DFT results

| crystal | symmetry | method | remark | energy relative to the C2/m phase [meV/atom] |
|---|---|---|---|---|
| cubic Ba2BiTaO6 | Fm-3m | BLYP | - | 20.04 |
| hexagonal MgAg2 | P63/mmc | GGA-PBEsol | doubtful: it includes the strain energy of another functional's geometry | 38.48 |
| Mg3ZnO4 | Cmmm | r2SCAN+rVV10 | doubtful: it includes the strain energy of another functional's geometry | 0.74 |
| hexagonal titanium monoxide (TiO) | P-6m2 | MACE-MPA-0 (machine-learned potential) | - | 129.2 |
| NiFe | Pm-3m | r²SCAN | doubtful: it includes the strain energy of another functional's geometry | 57.13 |
| SnSi2 | I4/mmm | MACE-MPA-0 (machine-learned potential) | - | 275.6 |
| tetragonal aluminum tantalate (AlTaO4) | I41md | GGA-PBE | - | 54.81 |
| hexagonal bismuth monoiodide (BiI) | P63/mmc | SCAN | doubtful: it includes the strain energy of another functional's geometry | 799.6 |
| hexagonal ScGaO3 | P63/mmc | GGA-PBEsol | - | -66.04 |
| tetragonal tantalum pentoxide (Ta2O5) | I4/mmm | GGA-PBE | doubtful: it includes the strain energy of another functional's geometry | 111.6 |
| CaIrO3-type gallium oxide | - | PBEsol+D3 | doubtful: it includes the strain energy of another functional's geometry | 169.3 |
| orthorhombic perovskite cadmium metastannate | - | PBE+rVV10L | doubtful: it includes the strain energy of another functional's geometry | -81.24 |
| rhombohedral PdNi | R-3m | GGA-PBEsol | doubtful: it includes the strain energy of another functional's geometry | 33.72 |
| CuIn3 | P63/mmc | r²SCAN | doubtful: it includes the strain energy of another functional's geometry | 83.82 |
| 1T-tantalum ditelluride | P-3m1 | PET-OMAD-S (machine-learned potential) | doubtful: it includes the strain energy of another functional's geometry | 44.26 |
| paraelectric lithium niobate | R-3c | GGA-PBEsol | - | -23.01 |
| hexagonal AuIn3 | P63/mmc | PET-OMat-S (machine-learned potential) | doubtful | 46.46 |
| tetragonal niobium dioxide (NbO2) | I41/a | MACE-MPA-0 (machine-learned potential) | - | -36.20 |
| BiFeO3 | R3m | revPBE | doubtful: it includes the strain energy of another functional's geometry | 26.66 |
| ilmenite-type zinc metasilicate | R-3 | GGA-PBE | - | -75.27 |
| rutile titanium dioxide | - | GGA-PBE | - | 37.26 |
| monoclinic NbTi3O8 | P2/m | rev-vdW-DF2 | doubtful: it includes the strain energy of another functional's geometry | -4.49 |
| cubic bismuth (Bi) | Fm-3m | LAK | doubtful: it includes the strain energy of another functional's geometry | 273.7 |
| ZrTiN2 | R-3m | GGA-PBEsol | doubtful: it includes the strain energy of another functional's geometry | -8.91 |